Computed values

* CrN₂ (P6̄m2), neutral native N interstitial, 36-atom supercell: r²SCAN (remark: doubtful: the result may have an error that comes from the set-up or the analysis) largest displacement of a host atom 0.841 angstrom
* Y₂BaO₄ (Fd3̄m): WC G_Hill 31.62 GPa, Young's modulus E in the Hill approximation 86.71 GPa, elastic modulus C11 134.0 GPa, elastic modulus C12 101.1 GPa, elastic modulus C44 48.90 GPa, Hill-averaged Poisson ratio 0.371; vs experiment: Y2BaO4 (orthorhombic, Pnma): Young's modulus 108 GPa
* NiMoAs (P6̄2m), (101̄0) facet, 10.3 Å thick film: r²SCAN D(E) averaged from about 0.2 eV below to about 0.2 eV above E_F 0.708 states/eV per atom
* LaMg₉Ca₂ (C2/m), Zn incorporated on the Mg sublattice (site 3 of 3), sublattice concentration 1/27: r²SCAN substitution energy -0.16 eV
* Ba₆NO₃F₂ (C2/m), K incorporated on the Ba sublattice (site 2 of 2), sublattice concentration 1/18: r²SCAN lattice parameter a 6.827 angstrom, cell length b 11.85 angstrom, c-axis length 6.845 angstrom, ⟨d⟩ from the doped site to its 6 NNs 2.898 angstrom, relative change in volume per atom -0.017 %
* NbRbCl₆ (R3̄m), (112̄0) facet, 14.4 Å thick film: GGA-PBEsol ionization energy 7.29 eV
* ordered AgIn₀.₅Ga₀.₅SeTe (C2), Sb incorporated on the Se sublattice, sublattice concentration 1/8: DFT-LDA (remark: doubtful) net spin magnetisation per cell 0.000 μ_B, maximum site-projected spin moment 0.000 μ_B
* Zn8BS9 (Cm), middle pair: r²SCAN closest separation of the B atom pair 5.372 angstrom
* La2SbSe (R-3m), (11-20) surface, 4.4 Å film: HSE (remark: doubtful: it includes the strain energy of another functional's geometry) surface formation energy 0.84 J m-2
* ZnCdMgSe₃ (Imm2), (010) facet, 8.3 Å thick film: r²SCAN surface formation energy 0.42 J m-2
* ordered InAs₀.₆P₀.₂Sb₀.₂ (P1): MACE-MPA-0 (machine-learned potential) formation energy per atom -0.21 eV/atom
* Ag3Cu (P4/nmm), Au substituting for Ag (site 3 of 3), 1 in 24: GGA-PBEsol D(E) averaged from about 0.4 eV below to about 0.4 eV above E_F 0.288 states/eV per atom
* ScNi4Cu (F-43m), neutral Sc-on-Cu antisite, 24-atom cell: GGA-PBEsol D(E) averaged from about 0.4 eV below to about 0.4 eV above E_F 0.842 states/eV per atom
* Cd₂Th (P6/mmm), (112̄0) facet, 5.0 Å thick film: r²SCAN calculated band gap E_g 0.00 eV
* BiScPbSrO₆ (R3): SevenNet-l3i5+D3(BJ) (machine-learned potential) θ_D from elastic constants 261.3 K
* Pd₂Co (I4/mmm), (001) facet, 11.1 Å thick film: MEAM (force field) surface formation energy 1.87 J m-2